Zr5Sb4 (space group P6_3/mcm)
functional: DFT (r2SCAN)
calculated band gap: 0.00 eV